First-principles data

Compound  Symmetry  System  Functional  Remark  Result
CuSnSbSe3(0 1 0) slab  #11  8.0 Å thin film  DFT (PBEsol)  -  surface energy per unit area 0.3 J/m²
MgCu2Se2(11-20) slab  #166  15.7 Å thin film  optB86b-vdW  -  computed energy gap 0.4 eV
WMo5C3  #8  Vac_Mo (q = 0) (site 4 of 5), 36-atom supercell, elemental reference states  DFT (r2SCAN)  -  E_f 2.4 eV
Ga7P3As4  Imm2  neutral As vacancy (site 1 of 4), 28-atom cell, from the pure elements  hybrid DFT (HSE06)  doubtful: it includes the strain energy of another functional's geometry  E_f 3.6 eV
TiPtSi  #62  Ti_Si (q = 0), 24-atom host supercell  DFT (r2SCAN)  -  average outward displacement of the defect's nearest neighbors 0.046 Å; largest displacement of a host atom 0.080 Å
Na5AgAs2  C2/m  -  PET-OMat-S (machine-learned potential)  -  average volume per atom 24 Å³ per atom
La2AlSi(1 0 0) slab  #11  5.8 Å thin film  OFR2  -  N(E) within ~0.2 eV of E_F 1.392 states/eV per atom
tantalum pentoxide (Ta2O5)  #65  Sn_Ta, doped with 25% tin  DFT-LDA  doubtful  net spin magnetization integrated over the cell 0.337 Bohr magnetons; highest spin magnetic moment among all atomic sites 0.035 Bohr magnetons